MACE-MPA-0 (machine-learned potential) predicts that zincblende indium monoarsenide (F-43m, #216) (-1.5% biaxial strain in the (001) plane) has a lowest optical-branch frequency at the BZ center (negative for an imaginary mode) of 207.5 cm^-1.